According to PBEsol+DMFT, SrRuO3 (space group I4/mcm) (+1% biaxial strain in the (110) plane, other dimensions held) has a largest screened d-shell local moment in the paramagnetic phase of 1.221 Bohr magnetons, a highest instantaneous on-site magnetic moment of the d electrons of 1.859 Bohr magnetons and a quasiparticle mass enhancement of 2.602.
According to LDA (VWN), the Ta-Mo compound TaMo₃ (space group Immm) has a DOS near EF (about ±0.4 eV) of 0.514 states/eV per atom.
At the PET-MAD-S 1.6 (machine-learned potential) level, cesium cadmium thallium chloride (CsCdTlCl₆) (space group P312) shows a formation energy per atom of -1.4 eV per atom.
According to GGA-PBEsol, Nb2MoRu4Rh (space group P4/mmm) has a lowest q = 0 optical phonon frequency ν_opt (minus sign if imaginary) of 109.8 cm-1, a basal-plane resistivity due to electron-phonon scattering at 300 K of 24.06 uOhm cm, a phonon-limited electrical resistivity ρc at 300 K of 29.89 uOhm cm, an EPC constant λ of 0.979 and an electronic mean free path at T = 300 K of 3.026 nm.